Simulation summary

compound; symmetry; system; functional; result
FeAs4; C2/m; As-site C (next to 3 As and 1 Fe), on 1 of 24 sublattice sites; SevenNet-l3i5 (machine-learned potential); ΔE_sub 2.79 eV
Co2AlSiGe2; P-4m2; -; r2SCAN meta-GGA; computed bandgap 0.00 eV